Simulation summary

crystal  method  result
H|Si3|CH3 at −1% strain with 15×10¹² holes per cm²  VASP (PBE, rigid bands)  bandgap Stark shift -25 meV; applied gate voltage -1.25 V; capacitive equivalent thickness 1.74 nm
CN/Si₂/CN under 2% tensile strain with electron doping of 2×10¹³ cm⁻²  Ours   (LDA, rigid bands)  bandgap Stark shift -8 meV; applied gate voltage -2.04 V; capacitive equivalent thickness 1.73 nm
1.5% compressively strained, H/H-terminated Si₃ slab with an areal hole concentration of 8×10¹² cm⁻²  Ours   (LDA, rigid bands)  bandgap Stark shift -13 meV
CN|Ge2Si1Ge2Si1|Cl at −3% strain with 8.3×10¹² electrons per cm²  Quantum ESPRESSO (PBE, charged gate)  bandgap Stark shift -37 meV; applied gate voltage -2.85 V; capacitive equivalent thickness 1.85 nm
H|Si5|H at +1.5% strain with 8.5×10¹² holes per cm²  Ours   (LDA, charged gate)  bandgap Stark shift -47 meV; applied gate voltage -1.08 V; capacitive equivalent thickness 1.80 nm
H|Ge2Si1|H at −1% strain with 15×10¹² electrons per cm²  Ours   (LDA, rigid bands)  bandgap Stark shift 26 meV; applied gate voltage 2.02 V; capacitive equivalent thickness 1.68 nm
1.5% compressively strained, Cl/H-terminated Si₃Ge₁ slab with an areal hole concentration of 8×10¹² cm⁻²  Ours   (LDA, rigid bands)  bandgap Stark shift -117 meV
H|Si2|H with 25×10¹² holes per cm²  VASP (PBE, rigid bands)  bandgap Stark shift -6 meV